Computed values

SCAN run on Cd₂AgY₃ (space group P3̄m1, no. 164) finished: DOS near EF (about ±0.2 eV) = 0.700 states/eV per atom